Simulation summary

| compound | space group | system | method | remark | result |
|---|---|---|---|---|---|
| the gas-phase reaction TiCl4(NCMe) → TiCl4 + MeCN | - | NCMe: acetonitrile | ωB97M-V//PBE0-D3(BJ) | not checked against measurements | bond dissociation enthalpy at 298 K 32.5 kJ/mol; Gibbs energy of reaction at 298 K and 1 bar -8 kJ/mol; Gibbs energy of reaction at 500 K and 1 bar -38 kJ/mol; Gibbs energy of reaction at 700 K and 1 bar -68 kJ/mol |
| GaSb | F-43m | C on Ga's site at the antiphase boundary on (110), charge +1 | HSE06 on r2SCAN geometries (VASP) | not checked against measurements; the reference site may not be converged | segregation energy (on the site nearest the fault plane, negative if bound) -0.584 eV |
| gaseous W(CF3)F5⁺ | - | doublet, rearranged, cation of: pentafluoro(trifluoromethyl)tungsten | ωB97X-D3(BJ) | - | W-C distance 3.371 Å; shortest W-F distance 1.799 Å |
| Si | - | Cd_Si, charge +1, spin 3/2, about Td symmetry, nucleus: Si with 4 Si at 2.35 to 2.36 Å, 9.73 Å from the atom with the most spin, mean of 12 alike | PBEsol on HSE06 geometries | the isotropic part lacks core polarization | isotropic ²⁹Si hyperfine coupling a -0.38 MHz; axial ²⁹Si hyperfine coupling b (A∥ = a + 2b) -0.51 MHz |
| Ni substituting for one Si atom at a depth of 2.7 Å in Si-terminated IrSi(011) | - | crystal axes b, a, c in order of increasing length | RPBE on rescaled rev-vdW-DF2 geometries | the same calculation in rev-vdW-DF2 missed its lab check on pure metals | substitution energy (Ni taken from ferromagnetic solid Ni, Si returned to solid Si) 2.72 eV; segregation energy (from the like site 4.5 Å deep, negative if this site is favored) 0.04 eV |
| zinc-blende BP | F4̄3m | Zr_B, +1 charge state, Zr displaced from the lattice site on relaxation, without phonon–carrier scattering | HSE06 (partly with r2SCAN force constants) + T-matrix and Boltzmann transport | the same calculation in r2SCAN missed its lab check on dopants that give free carriers; rough, as it's largely extrapolated to long waves; from a small supercell, whose images affect the defect strongly | lattice thermal conductivity at 300 K (1e21 defects/cm³) 40.8 W/(m K) |
| CH₂NC(CH₃)NCH* → CH₂NC(CH₃)NC* + H* step on the Ni-terminated δ-Ni₂Si(100) slab (axes b < a < c) | - | - | rev-vdW-DF2 | - | C-H distance in the transition state (breaking bond) 1.60 Å; magnitude of the transition state's imaginary frequency (rigid slab) 618 cm-1; net Bader charge on the adsorbate in the transition state -0.91 e; zero-point correction to the forward barrier -0.15 eV |
| dried a-SiO₂ with strained, exposed Si sites and 1.4 free OH/nm² | - | inhibitor layer of aniline (bound by aniline → C6H6N* + H*, opening a bond of the surface), 1.45 nm² of surface per supercell | HSE06-D3(BJ)//r2SCAN+rVV10 | r2SCAN+rVV10 missed its lab check on layers' densities and losses; one more molecule would fit; one patch of a glass that a learned potential made; sensitive to the site; the slab has a lower form | reaction energy per added molecule (from 0.7 to 1.4 per nm²) -1.90 eV; reaction energy per added molecule (from 1.4 to 2.1 per nm²) -1.10 eV |
| alpha-Ga₂O₃ | - | Ag_Ga | HSE06 | less sure for a partly filled d or f shell; the host's gap may be too narrow | transition level above valence band (+2/+1) 0.88 eV; transition level below conduction band (+2/+1) 3.76 eV; transition level above valence band (+1/0) 1.24 eV; transition level below conduction band (+1/0) 3.40 eV; transition level above valence band (0/-1) 2.40 eV; transition level below conduction band (0/-1) 2.23 eV |
| initially bare bixbyite In2O3(111), after adsorbing 6.8 HBr per nm² | - | 1.78 nm² cell | r2SCAN+rVV10 | a rebuilt layer, which a real surface needn't reach | highest occupied level of the slab's upper half (relative to vacuum) -7.54 eV; lowest unoccupied level of the slab's upper half (relative to vacuum) -5.11 eV |
| elementary step CHCHCO* + O* → CCHCO* + OH* on Rh(111) | - | - | rev-vdW-DF2 | not checked against measurements | reaction energy (each species adsorbed separately) 0.24 eV |
| the reaction SiCl2F* → SiCl2* + F* on Si-terminated PtSi(011) (axes b < a < c) | - | - | rev-vdW-DF2 | not checked against measurements | reaction energy (each species adsorbed separately) -0.26 eV |